optB88-vdW//rev-vdW-DF2 predicts that the reaction Ru(cyclo[CCHCHCHCHCH])* → Ru* + cyclo[CCHCHCHCHCH]* on Ru(10-11) (remark: the same calculation in rev-vdW-DF2 missed its lab check) has an activation barrier from the adsorbed reactant of 0.51 eV.